According to r2SCAN, Cs₂GeS₃ [#12] has a mean distance from Ge to its 4 nearest neighbours of 2.234 Å.
According to r2SCAN, BaCaGeS₄ [#11] has a mean distance from Ge to its 4 nearest neighbours of 2.205 Å.
According to r2SCAN, ordered Sn₀.₅Ge₀.₁₂₅Si₀.₃₇₅ [#8] has a mean distance from Ge to its 4 nearest neighbours of 2.641 Å and a mean distance from Sn to its 4 nearest neighbours of 2.617 Å.
At the r2SCAN level, ordered SrNiRuSi₁.₅Ge₀.₅ [#5] shows a mean distance from Ge to its 4 nearest neighbours of 2.417 Å and a mean distance from Si to its 4 nearest neighbours of 2.327 Å.
According to r²SCAN+D3(BJ), ordered Si₀.₅Ge₀.₅TeI [#2] has a mean distance from Ge to its 4 nearest neighbours of 2.540 Å.
According to r²SCAN+D3(BJ), ordered Si₀.₇₅Ge₀.₂₅S₂ [#1] has a mean distance from Ge to its 4 nearest neighbours of 2.222 Å.
According to r2SCAN, ordered Si₁.₅Ge₀.₅N₂O [#1] has a mean distance from Ge to its 4 nearest neighbours of 1.806 Å.
At the r2SCAN level, Ge5Si3 [Cm] shows a mean distance from Ge to its 4 nearest neighbours of 2.420 Å.
At the r²SCAN+rVV10 level, PdGeS₃ [#12] shows a mean distance from Ge to its 4 nearest neighbours of 2.232 Å.
At the r2SCAN level, ordered ZnSi₀.₇₅Ge₀.₂₅N₂ [#1] shows a mean distance from Ge to its 4 nearest neighbours of 1.849 Å.
According to r2SCAN, Cu4SiGeTe6 [Cm] has a mean distance from Ge to its 4 nearest neighbours of 2.671 Å and a mean distance from Si to its 4 nearest neighbours of 2.577 Å.
According to r2SCAN, ordered AuSn₀.₂₅Ge₀.₇₅As [#1] has a mean distance from Ge to its 4 nearest neighbours of 2.501 Å.
According to r2SCAN, thortveitite-type Sc₂Ge₂O₇ [#12] has a mean distance from Ge to its 4 nearest neighbours of 1.747 Å.
At the r2SCAN level, ordered SrSi₀.₅Ge₀.₅O₃ [#4] shows a mean distance from Ge to its 4 nearest neighbours of 1.759 Å.
According to PBEsol, Sn3GeSe8 [C2] has a mean distance from Ge to its 4 nearest neighbours of 2.372 Å and a mean distance from Sn to its 4 nearest neighbours of 2.552 Å.
According to r2SCAN, ordered Sn₀.₂₅Si₀.₅Ge₀.₂₅ [#44] has a mean distance from Ge to its 4 nearest neighbours of 2.503 Å.
According to r2SCAN, Sn7Ge [Cm] has a mean distance from Ge to its 4 nearest neighbours of 2.714 Å and a mean distance from Sn to its 4 nearest neighbours of 2.810 Å.
At the r2SCAN level, Sn3Ge5 [Cm] shows a mean distance from Ge to its 4 nearest neighbours of 2.591 Å and a mean distance from Sn to its 4 nearest neighbours of 2.635 Å.
According to r2SCAN, ordered ZnGeP₀.₅As₁.₅ [#5] has a mean distance from Ge to its 4 nearest neighbours of 2.415 Å.
According to r2SCAN, ordered Sn₀.₁Si₀.₇Ge₀.₂ [#8] has a mean distance from Ge to its 4 nearest neighbours of 2.414 Å and a mean distance from Si to its 4 nearest neighbours of 2.408 Å.